Crystal; Space group; System; Functional; Remark; Result
orthorhombic RbTlCu₂I₄; I222, orthorhombic; -; r²SCAN; -; formation energy from the elements -0.78 eV atom⁻¹
trigonal GaSiO₃; P-31m, trigonal; -; r2SCAN+D4; -; mean atomic volume 11.3 Å³ per atom
monoclinic Na₂HgSnSSe₃; Cm, monoclinic; -; GGA-PBEsol; -; mean atomic volume 29.3 Å³ per atom
wurtzite Si₀.₅Ge₀.₅; -; -; TASK; -; theoretical smallest valence-to-conduction band gap at the same k-point 1.238 eV
Sc3ZrCu2; P4/mmm; -2.4% biaxial strain in the (001) plane; PET-OMat-S (machine-learned potential); -; "energy relative to the unstrained structure 7.177 meV per atom; average in-plane normal stress (+ tensile, − compressive) -2.545 GPa"
Ta3TiRh4; I4/mmm; -; PET-OMat-S (machine-learned potential); without LO-TO splitting; highest-frequency Γ mode without LO–TO splitting 243 cm⁻¹
orthorhombic Nb₂TiMo₃; Cmm2, orthorhombic; -; GGA-PBEsol; -; "D(E) averaged from about 0.2 eV below to about 0.2 eV above EF 0.988 states/eV per atom; Hill-averaged shear modulus GH 73.85 GPa; polycrystalline Young's modulus (Hill) 198.0 GPa; unscreened plasma energy averaged over polarisation directions 6.092 eV; bulk resistivity × MFP, directional mean 7.429 10⁻¹⁶ Ω m²; ν (Hill average) 0.341"
monoclinic CsPdCl₃; C2/m, monoclinic; -; HSE; -; theoretical Eg 3.21 eV